Relaxed structures from a DFT study of N2 adsorbed on Ir(111) precovered with 2.9 CH2CHCH2 per nm²

They can include metastable forms and reference structures, such as a clean host or a free molecule. Learned potentials proposed many of the starting structures, and made any amorphous part.

A slab (C9H15Ir96N2), relaxed in rev-vdW-DF2 with the first 64 atoms held:
122
Lattice="10.9144 0 0 -5.4572 9.4522 0 0 0 27.5" pbc="T T F"
Ir 1.364 0.788 6
Ir 4.093 0.788 6
Ir 6.822 0.788 6
Ir 9.55 0.788 6
Ir 0 3.151 6
Ir 2.729 3.151 6
Ir 5.457 3.151 6
Ir 8.186 3.151 6
Ir -1.364 5.514 6
Ir 1.364 5.514 6
Ir 4.093 5.514 6
Ir 6.822 5.514 6
Ir -2.729 7.877 6
Ir 0 7.877 6
Ir 2.729 7.877 6
Ir 5.457 7.877 6
Ir 0 0 8.228
Ir 2.729 0 8.228
Ir 5.457 0 8.228
Ir 8.186 0 8.228
Ir -1.364 2.363 8.228
Ir 1.364 2.363 8.228
Ir 4.093 2.363 8.228
Ir 6.822 2.363 8.228
Ir -2.729 4.726 8.228
Ir 0 4.726 8.228
Ir 2.729 4.726 8.228
Ir 5.457 4.726 8.228
Ir -4.093 7.089 8.228
Ir -1.364 7.089 8.228
Ir 1.364 7.089 8.228
Ir 4.093 7.089 8.228
Ir 0 1.575 10.456
Ir 2.729 1.575 10.456
Ir 5.457 1.575 10.456
Ir 8.186 1.575 10.456
Ir -1.364 3.938 10.456
Ir 1.364 3.938 10.456
Ir 4.093 3.938 10.456
Ir 6.822 3.938 10.456
Ir -2.729 6.301 10.456
Ir 0 6.301 10.456
Ir 2.729 6.301 10.456
Ir 5.457 6.301 10.456
Ir -4.093 8.665 10.456
Ir -1.364 8.665 10.456
Ir 1.364 8.665 10.456
Ir 4.093 8.665 10.456
Ir 1.364 0.788 12.684
Ir 4.093 0.788 12.684
Ir 6.822 0.788 12.684
Ir 9.55 0.788 12.684
Ir 0 3.151 12.684
Ir 2.729 3.151 12.684
Ir 5.457 3.151 12.684
Ir 8.186 3.151 12.684
Ir -1.364 5.514 12.684
Ir 1.364 5.514 12.684
Ir 4.093 5.514 12.684
Ir 6.822 5.514 12.684
Ir -2.729 7.877 12.684
Ir 0 7.877 12.684
Ir 2.729 7.877 12.684
Ir 5.457 7.877 12.684
Ir 2.74 0 14.929
Ir -1.353 2.371 14.892
Ir 1.385 2.361 14.929
Ir 4.098 2.362 14.888
Ir 6.82 2.366 14.916
Ir -0.006 4.726 14.918
Ir 2.723 4.718 14.88
Ir 5.472 4.725 14.934
Ir 8.186 4.715 14.93
Ir -1.357 7.095 14.937
Ir 1.364 7.076 14.886
Ir 4.106 7.088 14.913
Ir 6.831 7.071 14.896
Ir 0.001 9.445 14.888
Ir 2.752 9.435 14.916
Ir 5.46 9.445 14.893
Ir -0.008 1.544 17.041
Ir 5.479 1.569 17.05
Ir 8.199 1.553 17.049
Ir 4.063 3.943 17.049
Ir 2.728 6.285 17.032
Ir -4.085 8.651 17.037
Ir 1.378 8.656 17.043
Ir -1.345 3.89 17.14
Ir -2.722 6.301 17.061
Ir 2.713 1.595 17.189
Ir 1.367 3.954 17.19
Ir 0.038 6.316 17.153
Ir 5.454 6.301 17.165
Ir -1.353 8.634 17.186
Ir 6.822 3.919 17.266
Ir 4.093 8.668 17.301
C -0.754 3.694 19.188
N 6.784 3.827 19.16
C 0.569 4.384 19.176
C 0.415 5.868 19.203
C 3.993 0.765 19.271
C 2.792 1.546 19.336
C 5.281 6.667 19.266
C 4.997 8.113 19.298
C -1.391 8.78 19.324
H 4.95 1.312 19.354
C 3.701 8.693 19.423
H -0.698 2.639 19.498
H -5.059 8.765 19.503
H 1.311 6.392 19.567
H 1.909 1.04 19.743
H 2.919 2.569 19.704
H 4.462 6.05 19.664
H 6.236 6.416 19.745
H 2.863 8.042 19.691
H -2.278 8.273 19.724
H -0.45 8.384 19.715
H 9.072 0.264 19.8
H 1.347 3.964 19.836
H -1.523 4.215 19.781
H -0.476 6.203 19.759
N 6.754 3.763 20.284

A slab (C9H15Ir96N2), relaxed in rev-vdW-DF2 with the first 64 atoms held:
122
Lattice="10.9144 0 0 -5.4572 9.4522 0 0 0 27.5" pbc="T T F"
Ir 1.364 0.788 6
Ir 4.093 0.788 6
Ir 6.822 0.788 6
Ir 9.55 0.788 6
Ir 0 3.151 6
Ir 2.729 3.151 6
Ir 5.457 3.151 6
Ir 8.186 3.151 6
Ir -1.364 5.514 6
Ir 1.364 5.514 6
Ir 4.093 5.514 6
Ir 6.822 5.514 6
Ir -2.729 7.877 6
Ir 0 7.877 6
Ir 2.729 7.877 6
Ir 5.457 7.877 6
Ir 0 0 8.228
Ir 2.729 0 8.228
Ir 5.457 0 8.228
Ir 8.186 0 8.228
Ir -1.364 2.363 8.228
Ir 1.364 2.363 8.228
Ir 4.093 2.363 8.228
Ir 6.822 2.363 8.228
Ir -2.729 4.726 8.228
Ir 0 4.726 8.228
Ir 2.729 4.726 8.228
Ir 5.457 4.726 8.228
Ir -4.093 7.089 8.228
Ir -1.364 7.089 8.228
Ir 1.364 7.089 8.228
Ir 4.093 7.089 8.228
Ir 0 1.575 10.456
Ir 2.729 1.575 10.456
Ir 5.457 1.575 10.456
Ir 8.186 1.575 10.456
Ir -1.364 3.938 10.456
Ir 1.364 3.938 10.456
Ir 4.093 3.938 10.456
Ir 6.822 3.938 10.456
Ir -2.729 6.301 10.456
Ir 0 6.301 10.456
Ir 2.729 6.301 10.456
Ir 5.457 6.301 10.456
Ir -4.093 8.665 10.456
Ir -1.364 8.665 10.456
Ir 1.364 8.665 10.456
Ir 4.093 8.665 10.456
Ir 1.364 0.788 12.684
Ir 4.093 0.788 12.684
Ir 6.822 0.788 12.684
Ir 9.55 0.788 12.684
Ir 0 3.151 12.684
Ir 2.729 3.151 12.684
Ir 5.457 3.151 12.684
Ir 8.186 3.151 12.684
Ir -1.364 5.514 12.684
Ir 1.364 5.514 12.684
Ir 4.093 5.514 12.684
Ir 6.822 5.514 12.684
Ir -2.729 7.877 12.684
Ir 0 7.877 12.684
Ir 2.729 7.877 12.684
Ir 5.457 7.877 12.684
Ir 2.727 0.013 14.901
Ir -1.358 2.373 14.879
Ir 1.381 2.368 14.917
Ir 4.083 2.359 14.895
Ir 6.825 2.374 14.899
Ir 0.011 4.736 14.92
Ir 2.721 4.727 14.919
Ir 5.465 4.717 14.899
Ir 8.18 4.733 14.939
Ir -4.074 7.08 14.902
Ir -1.36 7.067 14.921
Ir 1.376 7.065 14.919
Ir 4.092 7.087 14.922
Ir 0.011 9.441 14.876
Ir 2.744 9.433 14.891
Ir 5.451 9.438 14.903
Ir 5.471 1.541 17.045
Ir -0.024 1.569 17.044
Ir 8.21 1.562 17.05
Ir -1.341 3.886 17.048
Ir 4.115 3.935 17.033
Ir 5.481 6.287 17.044
Ir -4.085 8.668 17.033
Ir -1.335 8.689 17.037
Ir 1.349 8.69 17.038
Ir 1.357 3.918 17.175
Ir 0.013 6.322 17.164
Ir 2.761 6.291 17.163
Ir 2.754 1.554 17.28
Ir 6.824 3.908 17.256
Ir -2.721 6.33 17.275
Ir 4.114 8.677 17.279
N 6.701 3.771 19.149
C 3.047 6.668 19.247
C 2.719 2.579 19.284
C 1.568 3.499 19.256
C -1.804 5.907 19.291
C -0.415 6.395 19.25
C 3.268 8.126 19.285
C 2.624 1.163 19.408
C -2.952 6.742 19.398
C 4.544 8.746 19.403
H 3.697 3.035 19.49
H -1.921 4.843 19.526
H 2.385 8.744 19.497
H 0.638 3.04 19.624
H 3.912 6.093 19.61
H -0.305 7.43 19.607
H -2.802 7.8 19.63
H 1.659 0.729 19.685
H 5.403 8.123 19.67
H 10.049 0.323 19.768
H 3.497 0.615 19.771
H 1.78 4.437 19.781
H 0.27 5.721 19.775
H 7.038 6.32 19.798
H 2.134 6.378 19.778
N 6.615 3.674 20.268

A slab (C9H15Ir96N2), relaxed in rev-vdW-DF2 with the first 64 atoms held:
122
Lattice="10.9144 0 0 -5.4572 9.4522 0 0 0 27.5" pbc="T T F"
Ir 1.364 0.788 6
Ir 4.093 0.788 6
Ir 6.822 0.788 6
Ir 9.55 0.788 6
Ir 0 3.151 6
Ir 2.729 3.151 6
Ir 5.457 3.151 6
Ir 8.186 3.151 6
Ir -1.364 5.514 6
Ir 1.364 5.514 6
Ir 4.093 5.514 6
Ir 6.822 5.514 6
Ir -2.729 7.877 6
Ir 0 7.877 6
Ir 2.729 7.877 6
Ir 5.457 7.877 6
Ir 0 0 8.228
Ir 2.729 0 8.228
Ir 5.457 0 8.228
Ir 8.186 0 8.228
Ir -1.364 2.363 8.228
Ir 1.364 2.363 8.228
Ir 4.093 2.363 8.228
Ir 6.822 2.363 8.228
Ir -2.729 4.726 8.228
Ir 0 4.726 8.228
Ir 2.729 4.726 8.228
Ir 5.457 4.726 8.228
Ir -4.093 7.089 8.228
Ir -1.364 7.089 8.228
Ir 1.364 7.089 8.228
Ir 4.093 7.089 8.228
Ir 0 1.575 10.456
Ir 2.729 1.575 10.456
Ir 5.457 1.575 10.456
Ir 8.186 1.575 10.456
Ir -1.364 3.938 10.456
Ir 1.364 3.938 10.456
Ir 4.093 3.938 10.456
Ir 6.822 3.938 10.456
Ir -2.729 6.301 10.456
Ir 0 6.301 10.456
Ir 2.729 6.301 10.456
Ir 5.457 6.301 10.456
Ir -4.093 8.665 10.456
Ir -1.364 8.665 10.456
Ir 1.364 8.665 10.456
Ir 4.093 8.665 10.456
Ir 1.364 0.788 12.684
Ir 4.093 0.788 12.684
Ir 6.822 0.788 12.684
Ir 9.55 0.788 12.684
Ir 0 3.151 12.684
Ir 2.729 3.151 12.684
Ir 5.457 3.151 12.684
Ir 8.186 3.151 12.684
Ir -1.364 5.514 12.684
Ir 1.364 5.514 12.684
Ir 4.093 5.514 12.684
Ir 6.822 5.514 12.684
Ir -2.729 7.877 12.684
Ir 0 7.877 12.684
Ir 2.729 7.877 12.684
Ir 5.457 7.877 12.684
Ir 2.738 0 14.928
Ir 1.367 2.365 14.899
Ir 4.095 2.353 14.898
Ir 6.83 2.356 14.924
Ir 9.547 2.357 14.908
Ir -0.001 4.726 14.925
Ir 2.72 4.73 14.888
Ir 5.476 4.714 14.926
Ir 8.19 4.709 14.925
Ir -4.068 7.09 14.895
Ir -1.353 7.085 14.912
Ir 1.365 7.092 14.912
Ir 4.102 7.096 14.896
Ir -5.446 9.448 14.899
Ir 0.006 9.443 14.908
Ir 2.734 9.444 14.926
Ir 0.01 1.567 17.017
Ir 5.411 1.573 17.044
Ir -2.717 6.279 17.046
Ir 2.773 6.312 17.043
Ir -1.345 3.902 17.149
Ir 4.065 3.947 17.062
Ir 0.042 6.313 17.147
Ir 5.469 6.316 17.065
Ir 1.341 8.68 17.145
Ir 8.21 1.531 17.153
Ir 2.713 1.608 17.165
Ir 1.372 3.952 17.171
Ir -1.352 8.627 17.152
Ir -4.069 8.658 17.172
Ir 4.147 8.65 17.169
Ir 6.798 3.932 17.255
C 8.208 0.668 19.162
C 2.301 1.139 19.203
C -0.747 3.769 19.196
N 6.789 3.898 19.161
C 0.608 4.389 19.167
C 0.551 5.876 19.176
C -1.975 8.412 19.18
C -3.293 9.105 19.166
C 3.952 9.237 19.206
C 1.476 9.352 19.171
H 6.067 0.516 19.459
H -0.746 2.727 19.548
H 1.507 6.337 19.468
H -2.059 7.353 19.47
H 10.315 0.296 19.561
H 1.396 1.653 19.554
H 3.176 1.494 19.773
H 8.24 1.566 19.804
H 1.383 3.924 19.802
H -1.487 4.354 19.767
H -0.271 6.299 19.779
H 3.806 8.301 19.771
H 1.497 8.431 19.78
H -4.082 8.665 19.801
H -1.2 8.908 19.788
N 6.787 3.868 20.285

A slab (C9H15Ir96N2), relaxed in rev-vdW-DF2 with the first 64 atoms held:
122
Lattice="10.9144 0 0 -5.4572 9.4522 0 0 0 27.5" pbc="T T F"
Ir 1.364 0.788 6
Ir 4.093 0.788 6
Ir 6.822 0.788 6
Ir 9.55 0.788 6
Ir 0 3.151 6
Ir 2.729 3.151 6
Ir 5.457 3.151 6
Ir 8.186 3.151 6
Ir -1.364 5.514 6
Ir 1.364 5.514 6
Ir 4.093 5.514 6
Ir 6.822 5.514 6
Ir -2.729 7.877 6
Ir 0 7.877 6
Ir 2.729 7.877 6
Ir 5.457 7.877 6
Ir 0 0 8.228
Ir 2.729 0 8.228
Ir 5.457 0 8.228
Ir 8.186 0 8.228
Ir -1.364 2.363 8.228
Ir 1.364 2.363 8.228
Ir 4.093 2.363 8.228
Ir 6.822 2.363 8.228
Ir -2.729 4.726 8.228
Ir 0 4.726 8.228
Ir 2.729 4.726 8.228
Ir 5.457 4.726 8.228
Ir -4.093 7.089 8.228
Ir -1.364 7.089 8.228
Ir 1.364 7.089 8.228
Ir 4.093 7.089 8.228
Ir 0 1.575 10.456
Ir 2.729 1.575 10.456
Ir 5.457 1.575 10.456
Ir 8.186 1.575 10.456
Ir -1.364 3.938 10.456
Ir 1.364 3.938 10.456
Ir 4.093 3.938 10.456
Ir 6.822 3.938 10.456
Ir -2.729 6.301 10.456
Ir 0 6.301 10.456
Ir 2.729 6.301 10.456
Ir 5.457 6.301 10.456
Ir -4.093 8.665 10.456
Ir -1.364 8.665 10.456
Ir 1.364 8.665 10.456
Ir 4.093 8.665 10.456
Ir 1.364 0.788 12.684
Ir 4.093 0.788 12.684
Ir 6.822 0.788 12.684
Ir 9.55 0.788 12.684
Ir 0 3.151 12.684
Ir 2.729 3.151 12.684
Ir 5.457 3.151 12.684
Ir 8.186 3.151 12.684
Ir -1.364 5.514 12.684
Ir 1.364 5.514 12.684
Ir 4.093 5.514 12.684
Ir 6.822 5.514 12.684
Ir -2.729 7.877 12.684
Ir 0 7.877 12.684
Ir 2.729 7.877 12.684
Ir 5.457 7.877 12.684
Ir 1.37 2.375 14.894
Ir 4.109 2.377 14.883
Ir 6.833 2.363 14.926
Ir 9.54 2.357 14.884
Ir -2.725 4.725 14.929
Ir 0.011 4.739 14.918
Ir 2.73 4.739 14.919
Ir 5.463 4.718 14.923
Ir -4.079 7.071 14.882
Ir -1.341 7.081 14.919
Ir 1.372 7.086 14.95
Ir 4.087 7.083 14.921
Ir -2.711 9.444 14.895
Ir 0.016 9.436 14.922
Ir 2.722 9.435 14.916
Ir 5.451 9.441 14.894
Ir 0.022 1.574 17.036
Ir 2.738 1.559 17.033
Ir 5.42 1.589 17.048
Ir -1.341 3.885 17.047
Ir 5.507 6.326 17.047
Ir -4.091 8.67 17.037
Ir 0.013 6.25 17.148
Ir 2.776 6.317 17.147
Ir 1.336 8.686 17.144
Ir 8.219 1.536 17.165
Ir 1.36 3.884 17.159
Ir 4.066 3.93 17.165
Ir 6.835 3.932 17.249
Ir -2.705 6.329 17.166
Ir -1.393 8.696 17.157
Ir 4.155 8.667 17.159
C 8.234 0.663 19.167
C 1.982 3.697 19.192
N 6.838 3.932 19.153
C 3.317 4.359 19.168
C 3.226 5.846 19.185
C -0.604 6.106 19.188
C -1.937 6.77 19.167
C -1.842 8.256 19.196
C 1.532 9.296 19.185
C 4.014 9.285 19.197
H 6.108 0.414 19.511
H 10.364 0.393 19.512
H 2.026 2.643 19.506
H -0.656 5.056 19.51
H 4.161 6.327 19.507
H -2.774 8.746 19.515
H 8.239 1.567 19.8
H 4.096 3.907 19.806
H 1.222 4.231 19.785
H 2.376 6.241 19.769
H -2.721 6.319 19.799
H 0.162 6.646 19.772
H 1.616 8.36 19.766
H 3.925 8.359 19.787
H -0.995 8.644 19.784
N 6.839 3.93 20.278

A slab (C9H15Ir96N2), relaxed in rev-vdW-DF2 with the first 64 atoms held:
122
Lattice="10.9144 0 0 -5.4572 9.4522 0 0 0 27.5" pbc="T T F"
Ir 1.364 0.788 6
Ir 4.093 0.788 6
Ir 6.822 0.788 6
Ir 9.55 0.788 6
Ir 0 3.151 6
Ir 2.729 3.151 6
Ir 5.457 3.151 6
Ir 8.186 3.151 6
Ir -1.364 5.514 6
Ir 1.364 5.514 6
Ir 4.093 5.514 6
Ir 6.822 5.514 6
Ir -2.729 7.877 6
Ir 0 7.877 6
Ir 2.729 7.877 6
Ir 5.457 7.877 6
Ir 0 0 8.228
Ir 2.729 0 8.228
Ir 5.457 0 8.228
Ir 8.186 0 8.228
Ir -1.364 2.363 8.228
Ir 1.364 2.363 8.228
Ir 4.093 2.363 8.228
Ir 6.822 2.363 8.228
Ir -2.729 4.726 8.228
Ir 0 4.726 8.228
Ir 2.729 4.726 8.228
Ir 5.457 4.726 8.228
Ir -4.093 7.089 8.228
Ir -1.364 7.089 8.228
Ir 1.364 7.089 8.228
Ir 4.093 7.089 8.228
Ir 0 1.575 10.456
Ir 2.729 1.575 10.456
Ir 5.457 1.575 10.456
Ir 8.186 1.575 10.456
Ir -1.364 3.938 10.456
Ir 1.364 3.938 10.456
Ir 4.093 3.938 10.456
Ir 6.822 3.938 10.456
Ir -2.729 6.301 10.456
Ir 0 6.301 10.456
Ir 2.729 6.301 10.456
Ir 5.457 6.301 10.456
Ir -4.093 8.665 10.456
Ir -1.364 8.665 10.456
Ir 1.364 8.665 10.456
Ir 4.093 8.665 10.456
Ir 1.364 0.788 12.684
Ir 4.093 0.788 12.684
Ir 6.822 0.788 12.684
Ir 9.55 0.788 12.684
Ir 0 3.151 12.684
Ir 2.729 3.151 12.684
Ir 5.457 3.151 12.684
Ir 8.186 3.151 12.684
Ir -1.364 5.514 12.684
Ir 1.364 5.514 12.684
Ir 4.093 5.514 12.684
Ir 6.822 5.514 12.684
Ir -2.729 7.877 12.684
Ir 0 7.877 12.684
Ir 2.729 7.877 12.684
Ir 5.457 7.877 12.684
Ir 0.017 0.004 14.885
Ir 8.18 0.005 14.924
Ir 4.105 2.346 14.896
Ir 9.546 2.343 14.908
Ir 1.376 2.365 14.918
Ir 6.839 2.364 14.928
Ir -2.721 4.716 14.9
Ir 0.012 4.729 14.926
Ir 2.716 4.719 14.885
Ir 5.474 4.712 14.902
Ir -4.068 7.096 14.893
Ir -1.335 7.093 14.931
Ir 1.352 7.094 14.93
Ir 4.087 7.081 14.881
Ir 0.01 9.438 14.91
Ir -2.719 9.45 14.923
Ir 0.025 1.549 17.045
Ir 5.456 1.589 17.035
Ir -1.361 3.908 17.041
Ir 4.093 3.944 17.047
Ir -2.722 6.285 17.032
Ir 2.778 6.303 17.042
Ir 5.45 6.308 17.046
Ir 4.14 8.627 17.041
Ir 2.763 1.599 17.144
Ir 1.374 3.915 17.145
Ir -4.104 8.623 17.163
Ir -1.38 8.688 17.186
Ir 1.387 8.653 17.155
Ir 8.239 1.541 17.295
Ir 6.824 3.956 17.26
Ir -0.016 6.283 17.27
C 3.12 1.191 19.199
N 6.788 4.11 19.156
C -3.492 8.451 19.2
C -2.178 9.159 19.176
C 7.41 0.959 19.31
C 1.273 4.156 19.257
C 0.953 5.584 19.301
C 1.654 8.968 19.25
C 8.724 1.5 19.412
C -0.368 6.105 19.398
H 1.788 6.265 19.503
H -3.423 7.4 19.518
H 9.551 0.816 19.626
H 6.567 1.609 19.564
H 4.007 1.728 19.565
H -1.174 5.4 19.63
H 2.49 8.348 19.603
H 2.223 1.531 19.744
H 0.48 3.509 19.658
H 2.253 3.916 19.685
H 8.856 2.504 19.82
H -0.503 7.09 19.846
H 0.722 8.713 19.77
H -4.273 8.965 19.787
H -1.401 8.761 19.851
N 6.765 4.22 20.276

A slab (C9H15Ir96), relaxed in rev-vdW-DF2 with the first 64 atoms held:
120
Lattice="10.9144 0 0 -5.4572 9.4522 0 0 0 27.5" pbc="T T F"
Ir 1.364 0.788 6
Ir 4.093 0.788 6
Ir 6.822 0.788 6
Ir 9.55 0.788 6
Ir 0 3.151 6
Ir 2.729 3.151 6
Ir 5.457 3.151 6
Ir 8.186 3.151 6
Ir -1.364 5.514 6
Ir 1.364 5.514 6
Ir 4.093 5.514 6
Ir 6.822 5.514 6
Ir -2.729 7.877 6
Ir 0 7.877 6
Ir 2.729 7.877 6
Ir 5.457 7.877 6
Ir 0 0 8.228
Ir 2.729 0 8.228
Ir 5.457 0 8.228
Ir 8.186 0 8.228
Ir -1.364 2.363 8.228
Ir 1.364 2.363 8.228
Ir 4.093 2.363 8.228
Ir 6.822 2.363 8.228
Ir -2.729 4.726 8.228
Ir 0 4.726 8.228
Ir 2.729 4.726 8.228
Ir 5.457 4.726 8.228
Ir -4.093 7.089 8.228
Ir -1.364 7.089 8.228
Ir 1.364 7.089 8.228
Ir 4.093 7.089 8.228
Ir 0 1.575 10.456
Ir 2.729 1.575 10.456
Ir 5.457 1.575 10.456
Ir 8.186 1.575 10.456
Ir -1.364 3.938 10.456
Ir 1.364 3.938 10.456
Ir 4.093 3.938 10.456
Ir 6.822 3.938 10.456
Ir -2.729 6.301 10.456
Ir 0 6.301 10.456
Ir 2.729 6.301 10.456
Ir 5.457 6.301 10.456
Ir -4.093 8.665 10.456
Ir -1.364 8.665 10.456
Ir 1.364 8.665 10.456
Ir 4.093 8.665 10.456
Ir 1.364 0.788 12.684
Ir 4.093 0.788 12.684
Ir 6.822 0.788 12.684
Ir 9.55 0.788 12.684
Ir 0 3.151 12.684
Ir 2.729 3.151 12.684
Ir 5.457 3.151 12.684
Ir 8.186 3.151 12.684
Ir -1.364 5.514 12.684
Ir 1.364 5.514 12.684
Ir 4.093 5.514 12.684
Ir 6.822 5.514 12.684
Ir -2.729 7.877 12.684
Ir 0 7.877 12.684
Ir 2.729 7.877 12.684
Ir 5.457 7.877 12.684
Ir 2.729 0.012 14.906
Ir -1.353 2.369 14.885
Ir 1.38 2.368 14.923
Ir 4.076 2.355 14.901
Ir 6.826 2.361 14.881
Ir -2.715 4.746 14.902
Ir 0.016 4.737 14.924
Ir 2.719 4.725 14.928
Ir 5.453 4.723 14.884
Ir -4.074 7.087 14.906
Ir -1.359 7.073 14.927
Ir 1.376 7.068 14.925
Ir 4.088 7.091 14.925
Ir 0.007 9.439 14.885
Ir 2.744 9.431 14.898
Ir 5.451 9.436 14.906
Ir -0.028 1.569 17.045
Ir -1.366 3.891 17.046
Ir 4.146 3.938 17.045
Ir 5.488 6.262 17.049
Ir -4.083 8.662 17.038
Ir -1.339 8.69 17.045
Ir 1.343 8.691 17.047
Ir 5.491 1.569 17.066
Ir 8.188 1.587 17.061
Ir 6.823 3.917 17.058
Ir 1.357 3.918 17.177
Ir 0.006 6.318 17.172
Ir 2.762 6.288 17.166
Ir 2.751 1.553 17.279
Ir -2.739 6.293 17.288
Ir 4.11 8.678 17.279
C 2.716 2.564 19.285
C 1.574 3.497 19.258
C -1.837 5.821 19.284
C -0.458 6.345 19.255
C 3.021 6.676 19.251
C 3.251 8.133 19.284
C 2.607 1.149 19.405
C -3.008 6.623 19.411
C 4.533 8.744 19.404
H 3.699 3.01 19.489
H -1.941 4.747 19.493
H 2.373 8.758 19.494
H 0.64 3.046 19.628
H 3.879 6.095 19.621
H -0.381 7.378 19.626
H 1.636 0.724 19.675
H -2.891 7.676 19.683
H 5.386 8.114 19.674
H 10.045 0.321 19.768
H 3.472 0.589 19.767
H 1.796 4.433 19.78
H 0.242 5.684 19.778
H 6.99 6.151 19.777
H 2.099 6.396 19.772
